Computed values

r2SCAN meta-GGA predicts that Pt4Zn3Ge5 (space group P-4m2) has a formation enthalpy of -0.3 eV per atom.
r2SCAN meta-GGA gives BaCu₉P₂ (space group I4/mmm) a formation enthalpy of -0.3 eV per atom.